First-principles data

clean Si(001)-2×1 with +3.0% in-plane biaxial strain, reaction Si2H6(g) → Si2H5* + H* (dissociative adsorption) at the two atoms of one dimer (bare Si and bare Si), 2.51 nm² cell by r2SCAN+rVV10 (remark: not checked against measurements) -> E<sub>ads</sub> of the unreacted molecule (negative = bound) -0.62 eV, energy change on going from the separated reactants to the product -2.58 eV
hydroxylated wurtzite ZnO(0001) with 5.6 bridging OH/nm², reaction O-H* + InEt3 → O-InEt2* + C2H6 (first ligand exchange), 1.08 nm² cell by HSE06-D3(BJ)//r2SCAN+rVV10 (remark: not checked against measurements; the polar slab has an unscreened field) -> E<sub>ads</sub> of the unreacted molecule (negative = bound) -1.99 eV, energy of reaction between isolated reactants and isolated products -2.14 eV, reaction energy ΔE, separated reactants → separated products, at the most favorable site found -2.42 eV, reaction energy from separated reactants to adsorbed products, before desorption -2.55 eV, energy of desorption of the gaseous product 0.40 eV